Within HSE06, BeHgZnTe3 (Imm2, #44) is found to have an E_form of -0.42 eV per atom.